Hf6InSb (Pm-3) by r2SCAN meta-GGA → ρ 12.60 g/cc, energy relative to competing phases 92 meV atom⁻¹, cohesive energy 5.61 eV atom⁻¹, DOS(E_F) 1.06 per eV per atom
TlIn3Te3 (Pnnm) by r2SCAN+rVV10 → ρ 6.78 g/cc, energy relative to competing phases -25 meV atom⁻¹, cohesive energy 2.97 eV atom⁻¹